DFT results

formula & case & theory & remark & result \\
\hline
Ge(100)-(2×1) with 0.5 ML SH and 0.5 ML H (one of each on every dimer, SH all on one side of the row) & band of the S-H stretch of SH bonded to Ge (one mode per cell) at the reacting site before the step S-H* + SiMe3(NMe2) → S-SiMe3* + HNMe2, 1.3 nm² cell & r2SCAN+rVV10 & not checked against measurements & infrared intensity (per cell, field normal to the surface) 0.0 km/mol \\
low-cristobalite SiO₂(101) (single-silanol coverage: 4.9 nm⁻²) & band of the bend of OH bonded to Al and Si (one mode per cell) at the reacting site after the step O-SiMe3* + AlMe2(OiPr) → O-AlMe(OiPr)* + SiMe4 (earlier: SiMe3(NMe2) binds at O-H and loses NMe2 as HNMe2), 1.6 nm² cell & PBEsol & not checked against measurements; the product may have lower forms; rough, from few k-points & infrared intensity (per cell, summed over both in-plane directions) 26 km/mol \\
amorphous Si3N4 with 4.3 NH2 and 4.3 NH per nm² & band of the rock of NH2 bonded to Si (4 modes per cell) at the reacting site after the step N-H* + SiMe3(NMe2) → N-SiMe3* + HNMe2, 1.2 nm² cell & PBEsol & not checked against measurements; one small patch, and a learned potential made the glass; the product may have lower forms; rough, from few k-points & infrared intensity (per cell, summed over both in-plane directions) 500 km/mol \\
bare monoclinic HfO2(-111) & band of the Hf-N stretch of N bonded to two C and Hf (mixed with the torsion of CH3 bonded to N; one mode per cell) at the reacting site after the step SiMe2(NMe2)2 → SiMe2(NMe2)* + NMe2*, 1.3 nm² cell & rev-vdW-DF2 & not checked against measurements; the product may have lower forms; less sure, as it couples to atoms that were held & infrared intensity (per cell, field normal to the surface) 2.6 km/mol \\
Ir(111) with no preadsorbed species & band of the antisymmetric deformation of CH3 bonded to Si (6 modes per cell) at the reacting site before the step SiMe3* → SiMe2* + Me* (earlier: SiMe3(NMe2) dissociates at its bond to NMe2), 1.0 nm² cell & PBEsol & not checked against measurements & infrared intensity (per cell, field normal to the surface) 1.1 km/mol \\
otherwise H-covered Si0.5Ge0.5(001)-2×1 & band of the antisymmetric Ge-H stretch of GeH3 bonded to Si (4 modes per cell) at the reacting site after the step Ge2H6(g) → GeH3* + GeH3* (at the two atoms of one dimer (bare Si and bare Si)), 2.5 nm² cell & PBEsol & not checked against measurements; the product may have lower forms & infrared intensity (per cell, field normal to the surface) 21 km/mol \\
bare Mo(110) & band of the umbrella of CH3 bonded to Al (one mode per cell) at the reacting site after the step AlHMe2 → AlMe2* + H*, 1.1 nm² cell & rev-vdW-DF2 & not checked against measurements; the product may have lower forms & infrared intensity (per cell, field normal to the surface) 2.1 km/mol \\
hydroxylated alpha-Al₂O₃ (0001) carrying 15.3 × 10¹⁴ bridging OH/cm² & band of the symmetric Si-Cl stretch of Cl bonded to Si (mixed with the motion of the slab's own bonds; skeletal bend at Al bonded to six O; one mode per cell) at the reacting site after the step O-H* + Si(nPr)Cl3 → O-Si(nPr)Cl2* + HCl, 1.4 nm² cell & PBEsol & not checked against measurements; the product may have lower forms; less sure, as it couples to atoms that were held; rough, from few k-points & infrared intensity (per cell, summed over both in-plane directions) 63 km/mol \\